First-principles data

r2SCAN run on L10 AuCu, cobalt at the gold position (Co(Au)), 1 of 16 replaced (remark: doubtful: the k-mesh, or the interpolation on it, may be too coarse) finished: a-axis length = 2.844 Å, length of lattice vector c = 3.556 Å
r2SCAN run on Ti8CN4 (P-4m2), W substituting for Ti (site 1 of 4), 1 in 16 finished: a-axis length = 4.206 Å, length of lattice vector c = 8.568 Å, doped-site bond distance d_avg, averaged over the 4 nearest neighbours = 2.132 Å, change in cell volume per atom = -0.209 %
r2SCAN run on Hf5ZrC4N2 (No. 156), sulfur at the carbon position (S(C)) (site 1 of 4), 1 of 16 replaced finished: a-axis length = 3.284 Å, length of lattice vector c = 16.07 Å, doped-site bond distance d_avg, averaged over the 6 nearest neighbours = 2.435 Å, change in cell volume per atom = 1.515 %
r2SCAN run on CaYAuSeTe2 (Cmcm), Co substituting for Au, 1 in 6 finished: a-axis length = 4.244 Å, cell length b = 14.34 Å, length of lattice vector c = 10.72 Å, doped-site bond distance d_avg, averaged over the 4 nearest neighbours = 2.549 Å, change in cell volume per atom = -0.762 %
r2SCAN run on Ba2NiOsO6 (No. 225), lanthanum at the barium position (La(Ba)), 1 of 8 replaced finished: a-axis length = 8.014 Å, doped-site bond distance d_avg, averaged over the 12 nearest neighbours = 2.740 Å, change in cell volume per atom = -0.812 %
r2SCAN run on delta-Cr, substitutional magnesium (Mg(Cr)) (14-fold site), 1 of 32 replaced finished: a-axis length = 4.528 Å, doped-site bond distance d_avg, averaged over the 14 nearest neighbours = 2.664 Å, change in cell volume per atom = 1.271 %
PBEsol run on Na2LaTcN4 (No. 5) finished: a-axis length = 7.592 Å, length of lattice vector c = 5.369 Å, crystallographic density Dx = 4.098 g/cm^3, mean distance to the closest neighbouring atom = 2.036 Å, mean interatomic distance between technetium and its 4 nearest neighbouring atoms = 1.803 Å
r2SCAN run on CdSe (No. 5) finished: a-axis length = 7.296 Å, cell length b = 4.213 Å, length of lattice vector c = 9.915 Å, crystallographic density Dx = 6.257 g/cm^3, mean distance to the closest neighbouring atom = 2.648 Å, mean interatomic distance between cadmium and its 4 nearest neighbouring atoms = 2.698 Å; vs experiment: CdSe (cadmoselite, wurtzite type, P63mc): density = 5.66 g/cm³ (X-ray density)
r2SCAN run on TiGe3O8 (No. 10) finished: a-axis length = 4.467 Å, cell length b = 2.883 Å, length of lattice vector c = 8.938 Å
r2SCAN run on Ca3Mg2Ga (No. 12), lithium at the gallium position (Li(Ga)), 1 of 6 replaced finished: a-axis length = 5.416 Å, cell length b = 16.31 Å, length of lattice vector c = 7.855 Å, doped-site bond distance d_avg, averaged over the 14 nearest neighbours = 3.571 Å, change in cell volume per atom = 1.450 %
r2SCAN run on Mo2AlC (No. 160), tantalum at the molybdenum position (Ta(Mo)) (site 2 of 2), 1 of 14 replaced finished: a-axis length = 3.012 Å, length of lattice vector c = 20.31 Å, doped-site bond distance d_avg, averaged over the 3 nearest neighbours = 2.135 Å, change in cell volume per atom = 0.584 %
r2SCAN run on CdTa2O6 (C2/m) finished: a-axis length = 9.997 Å, cell length b = 3.799 Å, length of lattice vector c = 7.075 Å, crystallographic density Dx = 7.833 g/cm^3, mean distance to the closest neighbouring atom = 1.918 Å, lattice parameter β (conventional cell) = 115.8 degrees
r2SCAN run on Co2CuAl3 (No. 123) finished: a-axis length = 2.824 Å, length of lattice vector c = 8.866 Å
r2SCAN run on ScIr2In (P4/mmm), Ag substituting for Ir, 1 in 16 finished: a-axis length = 4.329 Å, length of lattice vector c = 3.558 Å, doped-site bond distance d_avg, averaged over the 12 nearest neighbours = 2.920 Å, change in cell volume per atom = 0.995 %
r2SCAN run on V2Mo2Ge3Si5 (No. 38) finished: a-axis length = 9.095 Å, cell length b = 4.550 Å, length of lattice vector c = 7.919 Å
HSE06 run on MgAc2O4 (No. 139), phosphorus at the oxygen position (P(O)) (next to 2 Mg), 1 of 20 replaced finished: a-axis length = 4.052 Å, length of lattice vector c = 13.14 Å, doped-site bond distance d_avg, averaged over the 2 nearest neighbours = 2.304 Å, change in cell volume per atom = 5.886 %